First-principles data

At the transition-state theory on rev-vdW-DF2//r²SCAN+rVV10 (no better than guessing on published processes) level, the initial uptake of tetrakis(dimethylamido)hafnium after the inhibitor C6H6 (100 Pa; a layer with a one-molecule gap in each cell wherever it stays) on bare W(110) versus amorphous Si3N4 with 4.3 NH2 and 4.3 NH per nm² (precursor at 10 Pa) (remark: this method missed its lab check on sticking probabilities; first steps on ideal surfaces, not a film's selectivity; one patch of a glass that a learned potential made; the slab has a lower form; this approach missed its lab check on selectivity; uptake on W(110) is rough) shows a lg of the substrate-to-substrate uptake rate ratio, W(110) divided by Si₃N₄, T = 150 °C of -1.4, a lg of the substrate-to-substrate uptake rate ratio, W(110) divided by Si₃N₄, T = 250 °C of -1.1 and a lg of the substrate-to-substrate uptake rate ratio, W(110) divided by Si₃N₄, T = 350 °C of -1.0.